With PBEsol, we obtain for Ti2PtPdSi2 [Pmn2_1] (remark: without LO-TO splitting) a highest zone-center phonon of 434 cm⁻¹.

With r2SCAN, we obtain for SrAg2SiSTe3 [Cm] a lowest optical phonon at the zone centre (negative if imaginary) of 12.68 cm⁻¹.